- rhombohedral Y2Mn3Te3O18 (R32), neutral vacancy on the O sublattice, O-rich: r2SCAN+rVV10 ΔE_f 2.6 eV